DFT results

Compound; Case; Method; Remark; Log10 of the rate per bond in s⁻¹ (in equilibrium with the gas at 1 bar, 25 °C)
a-Si:H supercell of composition H12Si108 (hydrogen atomic fraction 10%); reaction Si-H + H2 → Si-H + H2 of one molecule with one Si-H bond, one typical site, bond length 1.5 Å, first shell of attacked Si: H 1.50 Å, Si 2.33 Å, Si 2.35 Å, Si 2.48 Å, first shell of leaving H: 1 Si; transition-state theory on r2SCAN+rVV10; "not checked against measurements; a learned potential made the glass; other bonds change too; some cells of the glass have a lower form; may be several orders of magnitude too high; no tunnelling or back reaction"; -33.3